Computed values

A neutral Tl interstitial in NaTl2MnCl6 (I4/m) (30-atom cell, from the pure elements) was studied in DFT-LDA (remark: doubtful: it includes the strain energy of another functional's geometry), where its E_f equals -0.51 eV.

Within r2SCAN meta-GGA, a neutral vacancy on the Mo sublattice (V_Mo) (site 3 of 3) in TaW₃Mo₃N₇ (tantalum tungsten molybdenum nitride) (#8) (42 atoms per supercell, pure elements as reference) is found to have an E_f of -1.61 eV.

Within r2SCAN meta-GGA, a neutral vacancy on the Ni sublattice (V_Ni) (6-fold site) in AgNi₅Te₈ (silver nickel telluride) (#119) (28 atoms per supercell, pure elements as reference) is found to have an E_f of 1.38 eV.

Within r2SCAN+SOC, a neutral interstitial N atom (Nᵢ) in CaScGa intermetallic (#129) (24 atoms per supercell, pure elements as reference) (remark: doubtful: it includes the strain energy of another functional's geometry) is found to have an E_f of -1.79 eV.

Within DFT-LDA, a neutral Co-on-Ir antisite defect (Co_Ir) in IrCo₃Si₂ (iridium cobalt silicide) (#26) (24 atoms per supercell, pure elements as reference) (remark: doubtful: it includes the strain energy of another functional's geometry) is found to have an E_f of 0.29 eV.

Within MACE-MPA-0+D3(BJ) (machine-learned potential), a neutral vacancy on the O sublattice (V_O) in Ba₂OsInO₆ (barium osmium indium oxide) (#225) (40 atoms per supercell, pure elements as reference) (remark: not the ground state) is found to have an E_f of 4.33 eV.

Within SevenNet-0+D3(BJ) (machine-learned potential), a neutral vacancy on the Si sublattice (V_Si) in CaAlSiN₃ (#4) (36 atoms per supercell, pure elements as reference) is found to have an E_f of 10.43 eV.

Within DFT (PBEsol), a neutral vacancy on the O sublattice (V_O) in cubic SrTiO₃ (40 atoms per supercell, pure elements as reference) (remark: doubtful) is found to have an E_f of 5.35 eV.